First-principles data

Crystal & Space group & Theory & Remark & Hole mass (harmonic mean over directions) [m_e] \\
\hline
Te$_2$PbO$_6$ & P2$_1$/c & PBE & - & 2.067 \\
Sc$_4$AsN$_3$ & Cm & LAK & doubtful & 1.124 \\